{"compound": "MgZr2TiN", "space_group": "P4/mmm", "method": "r2SCAN meta-GGA", "average net Bader charge per Mg atom [e]": 1.42, "average net Bader charge per Zr atom [e]": 0.27, "average net Bader charge per Ti atom [e]": 0.31, "average net Bader charge per N atom [e]": -2.26}
{"compound": "CaB2Se6", "space_group": "No. 64", "method": "r2SCAN+rVV10", "average net Bader charge per Ca atom [e]": 1.55, "average net Bader charge per B atom [e]": 0.88, "average net Bader charge per Se atom [e]": -0.55}
{"compound": "Y3NiIn5", "space_group": "P-62m", "method": "r2SCAN meta-GGA", "average net Bader charge per Y atom [e]": 1.57, "average net Bader charge per Ni atom [e]": -0.95, "average net Bader charge per In atom [e]": -0.75}
{"compound": "TaRuRhZn", "space_group": "F-43m", "method": "r2SCAN meta-GGA", "average net Bader charge per Ta atom [e]": 1.46, "average net Bader charge per Ru atom [e]": -0.82, "average net Bader charge per Rh atom [e]": -0.94, "average net Bader charge per Zn atom [e]": 0.30}
{"compound": "TlHo", "space_group": "No. 221", "method": "r2SCAN meta-GGA", "average net Bader charge per Ho atom [e]": 1.37, "average net Bader charge per Tl atom [e]": -1.37}
{"compound": "PtRh9Ni2", "space_group": "No. 123", "method": "r2SCAN meta-GGA", "average net Bader charge per Ni atom [e]": 0.27, "average net Bader charge per Rh atom [e]": -0.03, "average net Bader charge per Pt atom [e]": -0.30}
{"compound": "C16H21N3", "space_group": "No. 9", "method": "r2SCAN+rVV10", "average net Bader charge per C atom [e]": 0.18, "average net Bader charge per H atom [e]": 0.04, "average net Bader charge per N atom [e]": -1.23}
{"compound": "Cr(C3H6O)2(SCN)2", "space_group": "No. 2", "method": "r2SCAN+rVV10", "average net Bader charge per N atom [e]": -1.48, "average net Bader charge per H atom [e]": 0.07, "average net Bader charge per Cr atom [e]": 1.55, "average net Bader charge per C atom [e]": 0.33, "average net Bader charge per O atom [e]": -1.24, "average net Bader charge per S atom [e]": 0.19}
{"compound": "OsTbB4", "space_group": "No. 55", "method": "r2SCAN meta-GGA", "average net Bader charge per Tb atom [e]": 1.70, "average net Bader charge per Os atom [e]": -0.06, "average net Bader charge per B atom [e]": -0.41}
{"compound": "Ag4Se", "space_group": "No. 87", "method": "r2SCAN meta-GGA", "average net Bader charge per Ag atom [e]": 0.14, "average net Bader charge per Se atom [e]": -0.54}
{"compound": "Zn3CuNi5", "space_group": "No. 189", "method": "r2SCAN meta-GGA", "average net Bader charge per Ni atom [e]": -0.14, "average net Bader charge per Cu atom [e]": -0.09, "average net Bader charge per Zn atom [e]": 0.27}
{"compound": "GaRu2Ge", "space_group": "No. 123", "method": "r2SCAN meta-GGA", "average net Bader charge per Ru atom [e]": -0.49, "average net Bader charge per Ga atom [e]": 0.56, "average net Bader charge per Ge atom [e]": 0.42}
{"compound": "Zr2ON2", "space_group": "No. 12", "method": "r2SCAN meta-GGA", "average net Bader charge per Zr atom [e]": 2.43, "average net Bader charge per O atom [e]": -1.34, "average net Bader charge per N atom [e]": -1.76}
{"compound": "Ti2CrS6", "space_group": "No. 12", "method": "r2SCAN+rVV10", "average net Bader charge per Cr atom [e]": 1.38, "average net Bader charge per Ti atom [e]": 1.84, "average net Bader charge per S atom [e]": -0.84}
{"compound": "Cr2Ni9Cu", "space_group": "P4/mmm", "method": "r2SCAN meta-GGA", "average net Bader charge per Cr atom [e]": 0.85, "average net Bader charge per Ni atom [e]": -0.19, "average net Bader charge per Cu atom [e]": 0.03}
{"compound": "Bi2Sc2Rb2S", "space_group": "No. 139", "method": "r2SCAN+rVV10", "average net Bader charge per Rb atom [e]": 0.72, "average net Bader charge per Sc atom [e]": 1.61, "average net Bader charge per Bi atom [e]": -1.58, "average net Bader charge per S atom [e]": -1.50}